Computed values

Crystal; System; Method; Remark; Permeation barrier (highest point on the lowest-barrier path through the glass, relative to the free gas) [eV]; Diffusion barrier (highest point on the lowest-barrier path through the glass, relative to the lowest-energy site) [eV]
Si28B6P4O75 glass (a borophosphosilicate with Si, B and P in the atomic proportions 14:3:2); one Cl2 molecule, bottleneck ring of one model cell (11 Si, 2 B, 1 P, 14 O), center-to-nearest-atom distance 1.82 Å in the undisturbed glass, minimum contact distance 2.68 Å (Cl···O); rev-vdW-DF2 on r2SCAN+rVV10 geometries; "not checked against measurements; the glass is a bond-switching model"; 1.09; 1.49
amorphous phase of SiO2; one H2 molecule, at the bottleneck of one simulation cell, within a ring of 9 Si and 9 O, centered 2.6 Å from the nearest atom of the unperturbed glass, shortest contact H···O 2.39 Å; rev-vdW-DF2 on r2SCAN+rVV10 geometries; "not checked against measurements; a learned potential made the glass; one of the path's saddles is unconfirmed, so the barrier may be too low"; 0.01; 0.13